crystal, case, theory, remark, isotropic HFCC of ²⁹Si [MHz], silicon-29 dipolar hyperfine coupling constant (A∥ − A_iso)/2 [MHz]
α-quartz silica, "hafnium replacing silicon next to magnesium replacing silicon (Hf_{Si}–Mg_{Si}), charge -1, spin 1/2, about C1 symmetry, nucleus: Si with 4 O at 1.58 to 1.64 Å, 3.32 Å from the atom with the most spin", PBEsol on HSE06 geometries, "HSE06, which gave the structure, may spread the hole too far; the isotropic part lacks core polarization", 12.0, -1.06